rhombohedral Ba<sub>2</sub>GaAl intermetallic (space group R3m) by PBEsol → ab-plane ρ × λ 58.58 10⁻¹⁶ Ω m², out-of-plane (c-axis) ρλ product 62.36 10⁻¹⁶ Ω m², Poisson's ratio (Hill) 0.282